Simulation summary

1. bare TiN(100), ordered monolayer of C6H6O (R-OH → RO* + ½ H2, R = phenyl), 3.2 molecules per nm², 2 per cell: BEEF-vdW on rev-vdW-DF2 geometries (remark: not checked against measurements; a ring has leant over, and binds through its carbons) reaction energy per molecule (from the uncoated surface and the gas, negative if favourable) -1.43 eV
2. an O vacancy with added H near the interface of SiO2 on the polar faces of GaN, 5.8 Å into the amorphous SiO2 from interface 1, the Ga face, (0001), of GaN against SiO2: HISS (remark: one site in one model; shallow levels aren't counted; the passivant doesn't stay bonded at the defect; the defect moves or rebonds away from this site) stable charge with the Fermi level at the VBM of GaN 3 e, stable charge with the Fermi level at the CBM of GaN -1 e
3. cleavage of the Si(OH)F-Si back bond (the Si-Si bond) by aqueous HF2⁻ and NH4⁺ on an edge of a ten-atom Si cluster capped with H, representing a Si(100) face, 3 more waters included explicitly, 1 mol dm⁻³ etchant with its components already associated, proceeds associatively: B3LYP-D4/C-PCM (remark: this method missed its lab check) Gibbs energy rise at 25 °C (between the two points that set ωB97M-V's barrier) 66.0 kJ/mol
4. ZrSiO4 (I41/amd, #141), F(O)-F(O) associate, charge +1, spin 1/2, about C2 symmetry, nucleus: O with 1 Si at 1.61 Å and 2 Zr at 2.14 to 2.20 Å, 2.14 Å from the atom with the most spin, mean of 2 alike: r2SCAN on HSE06 geometries (remark: this charge is never the stable one) net spin on the atom (in its Voronoi cell) 0.044 electrons
5. bixbyite In2O3 (Ia-3), Mg on In's site next to a vacancy of In, on the In site with 6 O neighbours at a mean 2.18 Å and the In site with 6 O neighbours at a mean 2.19 Å, net spin 0 μB at charge -2 and 1 μB at charge -3, in a metastable form at charge -2: DD-r2SCAN (remark: one charge is never the lowest (negative U); a lower electronic state was found; the pair isn't bound at some charges; one vibration describes it poorly; the host also self-traps holes; from an extrapolated curve; such barriers missed their lab check, and real ones can be far lower) Marcus capture barrier (hole capture at charge -3) 0.08 eV
6. SiO2(101) (α-cristobalite, 4.9 single silanols/nm²), band of the antisymmetric Si-C stretch of CH3 bonded to Si (mixed with the rock of CH3 bonded to Si; one mode per cell) at the reacting site after the step O-H* + SiMe3(NMe2) → O-SiMe3* + HNMe2, computational cell 1.6 nm² in area: rev-vdW-DF2 (remark: not checked against measurements; the product may have lower forms; less sure, as it couples to atoms that were held) infrared intensity (per cell, field normal to the surface) 0.5 km/mol
7. RuSi (Pm-3m), interstitial Br, most stable site, Br next to 2 Si and 4 Ru, host Si displaced off the lattice sites: r²SCAN Bader charge of Br -0.84 e, Bader volume of Br 15.4 Å³
8. gas-phase dissociation Sc(OH)(OEt)2⁻ → Sc(OH)(OEt)⁻ + OEt: ωB97M-V//ωB97X-D3(BJ) (remark: not checked against measurements; a structure keeps a stray imaginary mode) dissociation energy at 0 K 4.35 eV
9. reaction HfH(cyclo[CCHCHCHCH])* → HfH* + cyclo[CCHCHCHCH]* on Hf/N-terminated HfN(100): r2SCAN+rVV10//rev-vdW-DF2 (remark: the same calculation in rev-vdW-DF2 missed its lab check; DFT didn't follow the whole path) activation barrier from the adsorbed reactant 2.27 eV
10. Co/Si-terminated CoSi2(110): SiI3OC(CH3)(CHC(CH3)(O))* -> SiI2OC(CH3)(CHC(CH3)(O))* + I*: rev-vdW-DF2 (remark: the saddle has no imaginary mode on a rigid slab) Si-I distance in the transition state (breaking bond) 2.85 Å, net Bader charge on the adsorbate in the transition state -1.88 e, zero-point correction to the forward barrier -0.03 eV
11. Si DB (3 N back-bonds) with Sb on the Si site, Si3N4 on polar GaN, near-interface, amorphous Si3N4 on GaN(000-1) (N face), interface no. 2, 5.1 Å from the interface into the Si3N4: HSE (remark: one site in one model; this method missed its lab check) isotropic Sb-121 hyperfine coupling of the atom with the most spin (charge state -1) -161.5 MHz
12. amorphous MgSiO3, reaction Mg-O + H2 → Mg-H + H-O of one molecule with one Mg-O bond, at one 1.91 Å bond picked for a low transition state, with the attacked Mg bonded to 5 O, and the leaving O to 1 Si and 2 Mg at angles of 88° and 170° to the bond, with the molecule beside it, before it reacts: r2SCAN+rVV10 (remark: a learned potential made the glass; other bonds change too) distance from the attacked Mg to the leaving O 1.97 Å, distance from the attacked Mg to the molecule's attacking H 3.54 Å, distance from the molecule's attacking H to the transferred H 0.75 Å, distance from the leaving O to the transferred H 3.02 Å
13. transfer of the cyclopentadienyl ring from adsorbed CpAl(N(CH3)2)2 to the Al/Ru-terminated RuAl(110) surface to leave adsorbed Al(N(CH3)2)2: harmonic transition-state theory on RPBE//rev-vdW-DF2 (remark: an adsorbate's ring lies on the surface, and has nearly left its metal) log10 of the forward rate constant in s⁻¹ (200 °C) 7.7, log10 of the forward rate constant in s⁻¹ (300 °C) 8.8, log10 of the forward rate constant in s⁻¹ (400 °C) 9.7
14. ruthenium(0001) carrying a quarter monolayer of oxygen in hcp hollows, (2×2), band of the antisymmetric Ru-O stretch of O bonded to C and three Ru (one mode per cell) at the reacting site after the step MeOH → OMe* + H* (MeOH dissociates at a bond to H), computational cell 1.0 nm² in area: r2SCAN+rVV10 (remark: not checked against measurements; the product may have lower forms) infrared intensity (per cell, field normal to the surface) 0.2 km/mol
15. α-Al2O3 (R-3c), interstitial Ru, charge -1, spin 1/2, about C1 symmetry, nucleus: O with 3 Al at 1.86 to 2.01 Å and 1 Ru at 2.01 Å, 2.01 Å from the atom with the most spin: HSE (remark: this charge is never the stable one; the sign means little, as η is near 1) quadrupole coupling eQVzz/h of ¹⁷O -3.69 MHz, field-gradient asymmetry η 0.97
16. amorphous GaZnO_x (Ga/Zn = 2/1), O atom (bonded to 2 Ga and 1 Zn; 2.92 Å from the defect) at an O vacancy holding one H (charge -1; as H on metal; the missing O was bonded to 2 Ga and 1 Zn; nearest metals Ga at 1.4 Å, Zn at 1.8 Å, Ga at 2.2 Å, Ga at 3.1 Å and Ga at 3.2 Å): HSE06 on r2SCAN geometries (remark: such values missed their lab check; a learned potential made the glass; metals trap two of the electrons) quadrupole coupling C_Q of ¹⁷O 5.46 MHz
17. cubic Y2O3 (Ia-3, #206), V(O)-Si(Y) associate, charge -1, on the Y site with 6 O at 2.25 to 2.33 Å, atom: Y with 5 O at 2.14 to 2.38 Å, 2.4 Å from the defect: r²SCAN Bader charge of Y (ground state) 2.12 e, change in the Bader charge of Y (from the perfect crystal) -0.08 e
18. amorphous Ga-Zn oxide (Ga:Zn = 1:2), O atom (of those within 4 Å) whose 1s level changes most at an O vacancy (charge 0): LAK with a full core hole on r2SCAN geometries (remark: such values missed their lab check; a learned potential made the glass; some sites include a lasting rearrangement of the glass) centroid of the O K-edge absorption (over 528 to 548 eV, with 1 eV broadening, calibrated to ZnO's measured peak, mean over the 6 sites where it's bonded to 2 Ga and 1 Zn) 538.63 eV, centroid of the O K-edge absorption (over 528 to 548 eV, with 1 eV broadening, calibrated to ZnO's measured peak, mean over the 5 sites where it's bonded to 1 Ga and 2 Zn) 538.56 eV, centroid of the O K-edge absorption (over 528 to 548 eV, with 1 eV broadening, calibrated to ZnO's measured peak, mean over the 5 sites where it's bonded to 1 Ga and 3 Zn) 538.66 eV, centroid of the O K-edge absorption (over 528 to 548 eV, with 1 eV broadening, calibrated to ZnO's measured peak, mean over the 8 sites where it's bonded to 4 Zn) 538.60 eV, shift of the onset of the O K-edge absorption (relative to the same atom without the defect, mean over 28 sites) -0.30 eV, shift of the onset of the O K-edge absorption (relative to the same atom without the defect, lowest of 28 sites) -1.06 eV
19. amorphous InZnO_x (In/Zn = 5/1), O atom (bonded to 3 In and 1 Zn; to 4 In without the defect; 3.36 Å from the defect) at interstitial H (charge -1; as a hydroxyl; nearest metals In at 2.6 Å, In at 2.7 Å, In at 2.7 Å, In at 3.0 Å and In at 3.1 Å): HSE06 on r2SCAN geometries (remark: such values missed their lab check; a learned potential made the glass; it may ionize in a larger cell; metals trap two of the electrons, and in HSE06 such forms are almost never as stable as charge +1; includes a lasting rearrangement of the glass) quadrupole coupling C_Q of ¹⁷O -1.75 MHz
20. Ta5N6 (P63/mcm), Au on N's site: r²SCAN (remark: not checked against measurements; the ideal crystal is unstable in this method) solution energy (against bulk Au and N2) 5.38 eV
21. Sn-doped rocksalt ZnO with Sn on 4.17% of cation sites and charge-compensating cation vacancies on 4.17%, unstressed, disorder represented by a single Zn44Sn2O48 quasirandom cell: HSE06 on r2SCAN+rVV10 geometries (remark: not checked against measurements) highest filled level relative to the wurtzite phase's (aligned at the anions) -0.20 eV, lowest empty level relative to the wurtzite phase's (aligned at the anions) 0.32 eV
22. amorphous In-Ga oxide (In:Ga = 1:2), O atom (neighbours Ga at 1.82 Å (which has 4 O), Ga at 1.84 Å (4 O); 3.78 Å from the defect) at an O vacancy (charge 0; the missing O was bonded to 2 In and 1 Ga; nearest metals In at 1.6 Å, Ga at 1.8 Å, In at 2.7 Å, Ga at 3.0 Å and Ga at 3.3 Å), 1 eV broadening, energy scale calibrated to ZnO's measured peak: r2SCAN with half a core hole (remark: such values missed their lab check; a learned potential made the glass) onset of the O K-edge absorption (where the cross-section reaches 0.25 Mb) 531.93 eV, centroid of the O K-edge absorption (over 528 to 548 eV) 538.58 eV, peak energy of the O K-edge absorption (1st of 2 peaks) 537.0 eV, peak energy of the O K-edge absorption (2nd of 2 peaks) 542.4 eV
23. Ir(cyclo[C(CH2)CHCHCHCH])(cod) adsorbed on Ir(100), cod: 1,5-cyclooctadiene: RPBE//rev-vdW-DF2 (remark: the same calculation in rev-vdW-DF2 missed its lab check; an adsorbate's ring lies on the surface, and has nearly left its metal) formation energy (against Ir(s), CH4(g) and H2(g)) 15.52 eV
24. gas-phase abstraction reaction Rh(C5H4C2H5)(CO)2 + NH2 → Rh(cyclo[C(CH2CH2)CHCHCHCH])(CO)2 + NH3: ωB97X-D3(BJ) activation entropy at 298 K and 1 bar (from separated reactants, doublet path) -150.6 J/(mol K), zero-point contribution to the activation enthalpy (from separated reactants, doublet path) -1.6 kJ/mol